Relaxed structures from a DFT study of Si on Hf's site next to a vacancy of O in HfSiO4 (I41/amd)

They can include metastable forms, forms that only their symmetry keeps from distorting, and reference structures, such as a clean host or a free molecule. Many lattices were held, and may come from another functional. Learned potentials proposed many of the starting structures, and made any amorphous part.

A supercell with the defect (15 Hf, 63 O and 17 Si atoms, charge -1, net moment 1 μB), relaxed in r2SCAN:
95
Lattice="-6.5812 -6.5812 -5.9708 -6.5812 6.5812 5.9708 -6.5812 6.5812 -5.9708" pbc="T T T"
O -13.167 0.44 -10.787
Si -13.165 1.652 -9.703
O -11.967 1.622 -8.614
O -14.385 1.655 -8.627
Hf -9.885 1.721 -8.239
O -9.874 -2.856 -7.793
O -9.873 -0.423 -7.82
O -16.41 3.711 -7.792
O -9.896 3.614 -7.592
O -13.093 3.726 -7.166
Si -9.883 -1.623 -6.736
Hf -13.152 1.626 -6.72
Si -16.432 4.923 -6.714
Si -9.867 4.94 -6.724
O -11.111 1.583 -6.267
O -8.646 1.589 -6.272
O -8.662 -1.632 -5.653
O -11.074 -1.633 -5.635
O -17.648 4.904 -5.646
O -15.212 4.9 -5.645
O -11.079 4.964 -5.606
O -8.658 4.97 -5.615
Hf -6.64 -1.64 -5.267
Hf -6.581 4.938 -5.277
Si -9.876 1.635 -5.224
Hf -13.135 4.936 -5.223
O -6.558 -3.702 -4.798
O -13.182 0.428 -4.799
O -6.567 0.429 -4.809
O -13.174 2.858 -4.817
O -6.586 2.862 -4.814
O -13.172 7.014 -4.812
O -16.44 6.965 -4.192
O -9.867 0.432 -4.123
O -9.876 2.857 -4.147
O -9.876 7.03 -4.14
Hf -9.886 -1.638 -3.713
Si -13.18 1.645 -3.733
Si -6.585 1.649 -3.735
Hf -16.45 4.931 -3.736
Hf -9.859 4.939 -3.747
Si -13.172 8.229 -3.732
O -5.311 -1.547 -3.369
O -7.739 -1.648 -3.334
O -14.366 4.922 -3.314
O -11.94 4.934 -3.315
O -7.794 4.938 -3.304
O -5.362 4.928 -3.341
O -14.398 1.633 -2.659
O -7.801 1.649 -2.657
O -11.961 1.657 -2.661
O -11.948 8.229 -2.668
O -5.376 1.649 -2.649
O -14.376 8.215 -2.65
Si -6.531 -1.626 -2.25
Hf -9.879 1.642 -2.232
Hf -3.306 1.625 -2.193
Si -13.152 4.934 -2.241
Si -6.562 4.938 -2.246
Hf -9.878 8.225 -2.242
O -9.83 -0.437 -1.813
O -9.88 3.719 -1.806
O -9.875 6.148 -1.827
O -3.333 -0.356 -1.714
O -6.553 -0.42 -1.173
O -13.142 3.724 -1.154
O -6.547 3.716 -1.177
O -13.145 6.146 -1.159
O -6.541 6.159 -1.179
O -13.177 10.317 -1.175
Hf -13.16 1.602 -0.755
Hf -13.189 8.269 -0.76
Hf -6.595 1.667 -0.744
Si -9.774 4.939 -0.748
O -11.089 1.624 -0.351
O -8.668 1.663 -0.332
O -4.519 1.698 -0.305
O -2.072 1.689 -0.312
O -11.1 8.232 -0.349
O -8.668 8.175 -0.311
O -8.554 4.975 0.277
O -11.011 4.994 0.374
Si -9.904 8.197 0.738
Si -9.889 1.65 0.76
Si -3.293 1.665 0.756
Hf -6.558 4.938 0.786
O -6.598 2.862 1.165
O -3.28 2.874 1.835
O -10.028 6.935 1.802
O -9.867 9.378 1.84
O -9.956 2.827 1.851
Si -10.294 5.218 1.969
O -5.323 4.931 2.685
Si -6.744 4.939 3.597
O -6.578 6.141 4.796

A supercell with the defect (15 Hf, 63 O and 17 Si atoms, charge -1, net moment 1 μB), relaxed in HSE06:
95
Lattice="-6.5812 -6.5812 -5.9708 -6.5812 6.5812 5.9708 -6.5812 6.5812 -5.9708" pbc="T T T"
O -13.165 0.445 -10.788
Si -13.164 1.654 -9.702
O -11.969 1.625 -8.612
O -14.382 1.655 -8.624
Hf -9.883 1.727 -8.243
O -9.875 -2.855 -7.792
O -9.874 -0.426 -7.821
O -16.412 3.714 -7.795
O -9.894 3.614 -7.592
O -13.094 3.731 -7.165
Si -9.885 -1.623 -6.736
Hf -13.148 1.626 -6.72
Si -16.432 4.921 -6.714
Si -9.867 4.939 -6.724
O -11.11 1.587 -6.266
O -8.647 1.594 -6.272
O -8.666 -1.632 -5.651
O -11.073 -1.633 -5.634
O -17.646 4.9 -5.643
O -15.214 4.897 -5.644
O -11.077 4.965 -5.604
O -8.661 4.97 -5.612
Hf -6.648 -1.64 -5.269
Hf -6.581 4.938 -5.278
Si -9.876 1.637 -5.223
Hf -13.135 4.937 -5.221
O -6.559 -3.703 -4.8
O -13.182 0.429 -4.8
O -6.568 0.432 -4.811
O -13.174 2.855 -4.817
O -6.585 2.859 -4.814
O -13.171 7.018 -4.813
O -16.438 6.953 -4.195
O -9.866 0.435 -4.121
O -9.875 2.855 -4.142
O -9.874 7.033 -4.136
Hf -9.891 -1.638 -3.711
Si -13.179 1.644 -3.732
Si -6.584 1.649 -3.734
Hf -16.451 4.93 -3.733
Hf -9.858 4.94 -3.747
Si -13.171 8.23 -3.731
O -5.318 -1.539 -3.371
O -7.738 -1.647 -3.336
O -14.364 4.921 -3.316
O -11.943 4.935 -3.316
O -7.793 4.939 -3.305
O -5.365 4.927 -3.342
O -14.395 1.63 -2.655
O -7.797 1.65 -2.654
O -11.963 1.655 -2.658
O -11.95 8.23 -2.665
O -5.377 1.646 -2.647
O -14.372 8.215 -2.646
Si -6.536 -1.623 -2.248
Hf -9.877 1.642 -2.231
Hf -3.305 1.623 -2.188
Si -13.153 4.934 -2.241
Si -6.563 4.939 -2.246
Hf -9.877 8.225 -2.243
O -9.834 -0.441 -1.815
O -9.88 3.721 -1.805
O -9.875 6.147 -1.828
O -3.331 -0.361 -1.72
O -6.556 -0.421 -1.169
O -13.143 3.727 -1.151
O -6.547 3.719 -1.176
O -13.149 6.143 -1.157
O -6.539 6.158 -1.178
O -13.177 10.32 -1.17
Hf -13.158 1.6 -0.754
Hf -13.191 8.272 -0.76
Hf -6.595 1.669 -0.744
Si -9.772 4.941 -0.747
O -11.085 1.62 -0.354
O -11.098 8.235 -0.351
O -8.668 1.656 -0.336
O -4.514 1.695 -0.307
O -2.074 1.685 -0.313
O -8.67 8.178 -0.313
O -8.55 4.979 0.273
O -11.008 5 0.377
Si -9.904 8.203 0.736
Si -9.886 1.637 0.758
Si -3.292 1.665 0.757
Hf -6.561 4.939 0.786
O -6.599 2.861 1.165
O -3.28 2.872 1.837
O -10.03 6.941 1.8
O -9.866 9.375 1.844
O -9.947 2.805 1.853
Si -10.308 5.238 1.968
O -5.323 4.933 2.682
Si -6.74 4.94 3.6
O -6.576 6.138 4.803

A supercell with the defect (15 Hf, 63 O and 17 Si atoms, charge -1, net moment 1 μB), relaxed in PBEsol:
95
Lattice="-6.5812 -6.5812 -5.9708 -6.5812 6.5812 5.9708 -6.5812 6.5812 -5.9708" pbc="T T T"
O -13.168 0.434 -10.798
Si -13.167 1.65 -9.707
O -11.965 1.621 -8.608
O -14.388 1.654 -8.619
Hf -9.887 1.711 -8.226
O -9.868 -2.859 -7.814
O -9.868 -0.423 -7.83
O -16.417 3.715 -7.802
O -9.901 3.614 -7.612
O -13.098 3.724 -7.154
Si -9.874 -1.631 -6.74
Hf -13.16 1.632 -6.722
Si -16.435 4.93 -6.716
Si -9.867 4.939 -6.725
O -11.114 1.577 -6.283
O -8.648 1.59 -6.289
O -11.074 -1.637 -5.635
O -8.658 -1.637 -5.64
O -17.651 4.918 -5.635
O -15.213 4.917 -5.636
O -11.081 4.956 -5.599
O -8.656 4.956 -5.606
Hf -6.623 -1.641 -5.261
Hf -6.584 4.938 -5.282
Si -9.878 1.633 -5.226
Hf -13.134 4.938 -5.227
O -6.562 -3.706 -4.814
O -13.187 0.423 -4.812
O -6.569 0.428 -4.821
O -13.173 2.859 -4.829
O -6.587 2.865 -4.826
O -13.173 7.016 -4.826
O -16.444 7.004 -4.166
O -9.867 0.427 -4.119
O -9.878 2.856 -4.14
O -9.877 7.027 -4.136
Hf -9.858 4.939 -3.751
Hf -9.885 -1.64 -3.715
Si -13.178 1.644 -3.735
Si -6.586 1.648 -3.737
Hf -16.449 4.934 -3.741
Si -13.175 8.233 -3.734
O -5.299 -1.584 -3.39
O -7.739 -1.645 -3.341
O -14.369 4.928 -3.331
O -11.938 4.936 -3.325
O -7.794 4.939 -3.322
O -5.357 4.931 -3.348
O -14.397 1.633 -2.651
O -11.955 1.655 -2.656
O -11.949 8.228 -2.66
O -7.804 1.647 -2.648
O -5.377 1.655 -2.64
O -14.385 8.224 -2.645
Si -6.516 -1.632 -2.258
Si -6.565 4.938 -2.25
Hf -9.879 1.644 -2.235
Hf -3.307 1.612 -2.209
Si -13.155 4.935 -2.243
Hf -9.879 8.228 -2.241
O -9.837 -0.43 -1.826
O -9.865 3.719 -1.827
O -9.864 6.152 -1.84
O -3.324 -0.343 -1.699
O -6.542 -0.421 -1.169
O -13.146 3.721 -1.15
O -6.561 3.719 -1.165
O -13.15 6.152 -1.154
O -6.556 6.157 -1.166
O -13.178 10.316 -1.173
Hf -13.167 1.605 -0.758
Si -9.779 4.939 -0.756
Hf -13.185 8.269 -0.762
Hf -6.594 1.663 -0.747
O -11.093 1.64 -0.36
O -11.1 8.223 -0.36
O -8.667 1.677 -0.336
O -4.526 1.708 -0.316
O -2.07 1.696 -0.322
O -8.667 8.176 -0.325
O -8.585 4.967 0.327
O -11.025 4.971 0.358
Si -9.903 8.175 0.745
Si -9.893 1.682 0.76
Si -3.295 1.666 0.751
Hf -6.55 4.939 0.771
O -6.606 2.871 1.157
O -3.284 2.875 1.846
O -10.009 6.914 1.815
O -9.869 9.381 1.839
O -9.969 2.888 1.851
Si -10.214 5.104 1.954
O -5.339 4.936 2.664
Si -6.768 4.94 3.589
O -6.585 6.142 4.799

A supercell with the defect (15 Hf, 63 O and 17 Si atoms, charge -1, net moment 1 μB), relaxed in RPBE:
95
Lattice="-6.5812 -6.5812 -5.9708 -6.5812 6.5812 5.9708 -6.5812 6.5812 -5.9708" pbc="T T T"
O -13.169 0.428 -10.794
Si -13.168 1.647 -9.712
O -11.96 1.625 -8.624
O -14.391 1.653 -8.633
Hf -9.889 1.706 -8.21
O -9.87 -2.863 -7.817
O -9.87 -0.42 -7.819
O -16.415 3.716 -7.79
O -9.885 3.622 -7.63
O -13.101 3.718 -7.165
Si -9.877 -1.64 -6.743
Hf -13.17 1.634 -6.724
Si -16.435 4.937 -6.717
Si -9.863 4.939 -6.732
O -11.117 1.577 -6.278
O -8.648 1.585 -6.283
O -8.658 -1.641 -5.652
O -11.083 -1.641 -5.647
O -17.656 4.935 -5.647
O -15.212 4.934 -5.644
O -11.082 4.942 -5.616
O -8.653 4.94 -5.616
Hf -6.62 -1.643 -5.26
Hf -6.587 4.938 -5.29
Si -9.88 1.63 -5.227
Hf -13.132 4.938 -5.235
O -6.565 -3.707 -4.81
O -13.194 0.421 -4.8
O -6.566 0.423 -4.812
O -13.173 2.864 -4.822
O -6.587 2.868 -4.823
O -13.173 7.012 -4.822
O -9.88 2.856 -4.152
O -9.879 7.022 -4.152
O -16.451 7.053 -4.161
O -9.87 0.421 -4.132
Hf -9.856 4.939 -3.759
Hf -9.882 -1.642 -3.717
Si -13.179 1.648 -3.736
Si -6.587 1.649 -3.741
Hf -16.451 4.938 -3.743
Si -13.179 8.229 -3.736
O -5.27 -1.634 -3.39
O -7.734 -1.642 -3.334
O -14.373 4.937 -3.325
O -11.932 4.938 -3.317
O -7.796 4.939 -3.32
O -5.355 4.938 -3.333
O -14.398 1.646 -2.662
O -7.81 1.643 -2.662
O -11.95 1.655 -2.67
O -5.377 1.666 -2.653
O -14.396 8.227 -2.661
O -11.949 8.222 -2.67
Si -6.492 -1.641 -2.272
Hf -9.88 1.645 -2.239
Hf -3.308 1.596 -2.23
Si -13.156 4.938 -2.246
Si -6.571 4.939 -2.249
Hf -9.881 8.232 -2.24
O -9.833 -0.422 -1.818
O -9.849 3.718 -1.825
O -9.85 6.158 -1.826
O -3.303 -0.328 -1.666
O -6.523 -0.421 -1.192
O -13.148 3.719 -1.166
O -6.584 3.718 -1.17
O -13.148 6.158 -1.166
O -6.583 6.159 -1.17
O -13.19 10.313 -1.197
Hf -13.177 1.607 -0.763
Hf -6.591 1.662 -0.753
Si -9.783 4.938 -0.761
Hf -13.18 8.269 -0.764
O -11.1 1.655 -0.352
O -11.102 8.22 -0.352
O -8.665 1.693 -0.322
O -4.535 1.719 -0.307
O -2.067 1.711 -0.312
O -8.665 8.18 -0.319
O -11.037 4.942 0.335
O -8.628 4.943 0.378
Si -3.298 1.668 0.746
Si -9.899 1.716 0.755
Hf -6.556 4.939 0.792
Si -9.901 8.158 0.753
O -6.613 2.875 1.171
O -3.288 2.877 1.839
O -9.981 2.967 1.814
O -9.986 6.897 1.808
O -9.872 9.393 1.816
Si -10.165 4.963 1.906
O -5.336 4.939 2.676
Si -6.785 4.939 3.571
O -6.607 6.144 4.774
